Simulation summary

Task: estimate the PBEsol result for the (111) surface of CuAl3 (space group Pm-3m) (11.4 Å film) (remark: doubtful).
Answer: density of states N(E) averaged over approximately E_F ± 0.2 eV 0.389 states/eV per atom

Task: estimate the PBEsol result for tetragonal TaNb₂C₃ (space group I4/mmm).
Answer: density of states N(E) averaged over approximately E_F ± 0.2 eV 0.306 states/eV per atom

Q: What does PBE+D3(BJ) give for the (010) facet of orthorhombic LiAuAsCl (space group Pmmn) (slab thickness = 9.5 Å)?
A: The density of states N(E) averaged over approximately E_F ± 0.2 eV is 0.151 states/eV per atom.

Task: estimate the LDA result for a two-dimensional crystal of mackinawite (ferrous sulfide) (3-layer) (remark: doubtful).
Answer: density of states N(E) averaged over approximately E_F ± 0.2 eV 0.548 states/eV per atom

Q: What does SCAN give for the (001) surface of Ca2Ag7 (space group Cmcm) (14.3 Å film)?
A: The density of states N(E) averaged over approximately E_F ± 0.2 eV is 0.395 states/eV per atom.

Task: estimate the LDA (VWN) result for rock-salt aluminium arsenide.
Answer: density of states N(E) averaged over approximately E_F ± 0.2 eV 0.412 states/eV per atom and ⟨v_F⟩ 7.494 10⁵ m/s

Task: estimate the PBEsol result for the (100) surface of orthorhombic NiGe (space group Pnma) (7.9 Å film).
Answer: density of states N(E) averaged over approximately E_F ± 0.2 eV 0.565 states/eV per atom

Q: What does PBE give for the (110) facet of tetragonal MoGeSi (space group I4mm) (slab thickness = 6.8 Å)?
A: The density of states N(E) averaged over approximately E_F ± 0.2 eV is 0.679 states/eV per atom.